We ran PBEsol on Si: silicon with 2 C and 1 H added, and 2 Si removed, in charge state +1, structure b9d3d7 and found that its E − E_start is -1.72 eV.